r2SCAN+rVV10//rev-vdW-DF2 gives the reaction Al(dmap)Cl* → Al(dmap)* + Cl* on Al/Cu-terminated η2-CuAl(001) (axes b < c < a) (dmap: 1-dimethylamino-2-propoxide) (remark: this method puts whole depositions too far uphill) a reaction energy (each species adsorbed separately) of 0.14 eV.

optB88-vdW//rev-vdW-DF2 predicts that the reaction Ir(CH2CHCH2)* + O* → Ir* + CH2CH(CH2)O* on Ir(100) (remark: this method puts whole depositions too far uphill) has a reaction energy (each species adsorbed separately) of 0.21 eV.

RPBE//r2SCAN+rVV10 gives the reaction I* + H* → HI(g) (recombinative desorption) at neighbouring atoms of two dimers in one row (Ge-I and Ge-H) on otherwise hydrogen-covered germanium (001)-(2×1) surface (2.56 nm² cell) (remark: not checked against measurements) a reaction energy (to the separated products) of 1.89 eV.

RPBE//r2SCAN+rVV10 gives the reaction O-SiH2(NHtBu)* + OH → O-SiH(NHtBu)* + H2O (hydrogen abstraction by a radical; following O-H* + SiH2(NHtBu)2 → O-SiH2(NHtBu)* + tBuNH2; the grafted Si is bonded to one O of the surface) on hydroxylated α-cristobalite SiO2(101) (single silanols, 4.9 OH/nm²) (1.63 nm² cell) (remark: not checked against measurements) a reaction energy (from the separated reactants to the separated products) of -1.39 eV, a reaction energy (from the separated reactants to the adsorbed products, before desorption) of -1.44 eV and a desorption energy of the gaseous product of 0.05 eV.

r2SCAN+rVV10//rev-vdW-DF2 gives the CH2C(CH)NH2* → CH2C(CH)NH* + H* step on the (101) face of Al/Cu-terminated θ-CuAl2 (remark: not checked against measurements; the surface itself rearranges; a pose that displaces a surface atom is lower) a reaction energy (each species adsorbed separately) of -0.18 eV.

rev-vdW-DF2 predicts that the decomposition of surface-bound CCCHO to surface-bound CCCO and hydrogen adatom on Rh(100) (remark: not checked against measurements) has a reaction energy (each species adsorbed separately) of 0.11 eV.

rev-vdW-DF2 gives the reaction RhCl(CO)* → RhCl* + CO* on Si-terminated MnP-type RhSi(011) (axes b < a < c) precovered with 3.8 Cl per nm² (1.58 nm² cell) (remark: this method puts whole depositions too far uphill) a reaction energy (each species adsorbed separately) of 0.29 eV.

rev-vdW-DF2 predicts that the surface reaction SiH4(a) → SiH3(a) + H(a) on the Si termination of Mo3Si(110) in the presence of 17.7 preadsorbed Si atoms per nm² (1.35 nm² cell) (remark: not checked against measurements; the surface itself rearranges; the layer rearranges into a lower form than its reference; the search may have missed a lower arrangement of the layer) has a reaction energy (each species adsorbed separately) of -0.56 eV.

optB88-vdW//rev-vdW-DF2 gives the reaction Hf(CH3)2Cp2* → Hf(CH3)Cp2* + CH3* on Hf/N-terminated HfN(100) (remark: this method puts whole depositions too far uphill; an adsorbed state has a lower form, perhaps behind a barrier) a reaction energy (each species adsorbed separately) of -0.81 eV.

optB88-vdW//rev-vdW-DF2 gives the splitting of surface-bound CH3CHCHC into surface-bound CH2CHCHC and one hydrogen adatom on the nickel/silicon-terminated (010) face of NiSi (b the shortest axis, c the longest) (remark: not checked against measurements) a reaction energy (each species adsorbed separately) of 0.02 eV.

RPBE//rev-vdW-DF2 gives the reaction AlHCl* → AlH* + Cl* on Al-terminated D023-ZrAl3(110) (remark: this method puts whole depositions too far uphill) a reaction energy (each species adsorbed separately) of 0.04 eV.

rev-vdW-DF2 on r2SCAN+rVV10 geometries gives the reaction Ti-O + NH3 → Ti-NH2 + H-O of one molecule with one Ti-O bond in SrTiO3 in the amorphous state (at one 1.92 Å bond picked as typical, with the attacked Ti bonded to 5 O, and the leaving O to 3 Ti and 2 Sr at angles of 84°, 92°, 102° and 114° to the bond) (remark: the same calculation in r2SCAN+rVV10 missed its lab check on reaction energies; a learned potential made the glass; other bonds change too; the search is unsure in glasses with a metal; the attacked bond doesn't fully break) a reaction energy (from the free gas and the empty glass, negative if favourable) of 1.43 eV.

HSE06-D3(BJ)//r2SCAN+rVV10 predicts that the etch step (*Si)CH3 + *Si-H → *Si-*Si + CH4(g) (CH4 leaving, with a neighbour's H; once the site has reacted with 2 H2) on 4H-SiC(000-1), with one H on each top C atom (0.98 nm² cell) (remark: r2SCAN+rVV10 missed its lab check on desorption; may include the relief of strain in an etched pit; on the hexagonally stacked one of this polytype's two terraces; other bonds change too) has a reaction energy (to the separated products) of -0.65 eV and a desorption energy of the gaseous product of 0.19 eV.

r2SCAN+rVV10//rev-vdW-DF2 predicts that Ni(CO)* → Ni* + CO* (NiSi2(111), Si-terminated, precovered with 10.4 Si nm⁻²) (1.15 nm² cell) (remark: this method puts whole depositions too far uphill) has a reaction energy (each species adsorbed separately) of 1.21 eV.

optB88-vdW//rev-vdW-DF2 predicts that N2H4* → NH2NH* + H* on Ru(0001) precovered with 2.9 CH2CHCH2/nm² (1.02 nm² cell) (remark: not checked against measurements) has a reaction energy (each species adsorbed separately) of -0.82 eV.

RPBE//r2SCAN+rVV10 predicts that the etch step (*Sb)2GaF → the surface without it + GaF(g) (GaF leaving; once the site has reacted with 1 HF) on bare GaSb(110) (1.58 nm² cell) (remark: not checked against measurements) has a reaction energy (to the separated products) of 0.69 eV and a desorption energy of the gaseous product of 0.40 eV.

rev-vdW-DF2//r2SCAN+rVV10 predicts that the etch step (*Ge)2(*SiH)Ge• + Br2(g) → (*Ge)2(*SiH)GeBr + Br(g) (the dangling bond taking Br from Br2) on hydrogen-passivated Si0.5Ge0.5(100)-2×1 surface with a single H bonded to every dimer atom (1.22 nm² cell) (remark: not checked against measurements; one random arrangement of the alloy; other bonds change too; without the halogen atom's spin-orbit coupling) has a reaction energy (from the separated reactants to the separated products) of -0.91 eV.

rev-vdW-DF2//r2SCAN+rVV10 predicts that the reaction Cl* + H* → HCl(g) (recombinative desorption) at two bonded surface atoms (In-Cl and P-H) on otherwise clean InP(111)A-2×2 (1.80 nm² cell) (remark: not checked against measurements) has a reaction energy (to the separated products) of 1.23 eV, a reaction energy (to the adsorbed products, before desorption) of 0.92 eV and a desorption energy of the gaseous product of 0.32 eV.

r2SCAN on r2SCAN+rVV10 geometries gives the reaction Si-O + H2O → Si-OH + H-O of one molecule with one Si-O bond in TiSi2O6 in the amorphous state (at one 1.61 Å bond picked as typical, with the attacked Si bonded to 4 O, and the leaving O to 1 Si and 1 Ti at an angle of 139° to the bond) (remark: the same calculation in r2SCAN+rVV10 missed its lab check on reaction energies; a learned potential made the glass; other bonds change too; the search is unsure in glasses with a metal; the attacked bond doesn't fully break; counted from a lower form of the glass) a reaction energy (from the free gas and the empty glass, negative if favourable) of 0.34 eV.

RPBE//r2SCAN+rVV10 predicts that the reaction H* + H* → H2(g) (recombinative desorption) at facing atoms of two dimer rows (Ge-H and Sn-H) on otherwise clean germanium (001)-(2×1) surface (2.56 nm² cell) (remark: not checked against measurements) has a reaction energy (to the separated products) of -0.01 eV, a reaction energy (to the adsorbed products, before desorption) of 0.07 eV and a desorption energy of the gaseous product of -0.08 eV.

r2SCAN+rVV10//rev-vdW-DF2 gives the elementary step cyclo[C(CHCH2)CHCHCHCH]_ads → cyclo[C(CHCH)CHCHCHCH]_ads + H_ads at the Al-terminated Ni2Al3(10-11) surface (remark: not checked against measurements) a reaction energy (each species adsorbed separately) of 0.30 eV.

RPBE//r2SCAN+rVV10 gives the ligand transfer Cl* + Zn(C2H5)2 → C2H5* + ZnCl(C2H5), which hands C2H5 to a top Mg atom (originally bonded to 5 Cl) on MgCl2(10-14) surface (1.56 nm² cell) (remark: not checked against measurements; the product has a lower form) a reaction energy (from the separated reactants to the separated products) of 1.64 eV and a desorption energy of the gaseous product of -0.05 eV.

RPBE//rev-vdW-DF2 gives the elementary step SiH2I2* → SiH2I* + I* on CoSi(100) (Co/Si termination) precovered with 1.9 cyclopentadienyl (Cp) per nm² (1.56 nm² cell) (remark: not checked against measurements; it may split as it lands) a reaction energy (each species adsorbed separately) of -0.43 eV.

PBE0-D3(BJ) on r2SCAN+rVV10 geometries gives the reaction Al-O + H2S → Al-SH + H-O of one molecule with one Al-O bond in LaAlO3 in the amorphous state (at one 1.78 Å bond picked as typical, with the attacked Al bonded to 4 O, and the leaving O to 2 Al and 2 La at angles of 95°, 100° and 135° to the bond) (remark: the same calculation in r2SCAN+rVV10 missed its lab check on reaction energies; a learned potential made the glass; other bonds change too; the search is unsure in glasses with a metal; the molecule falls apart with no barrier; includes a lasting rearrangement of the glass) a reaction energy (from the free gas and the empty glass, negative if favourable) of 2.03 eV.